1. Tl3PS4 in P-1: r2SCAN+rVV10 incompressibility 23 GPa
2. intermetallic Pt2Be in I4/mmm: DFT (r2SCAN) incompressibility 241 GPa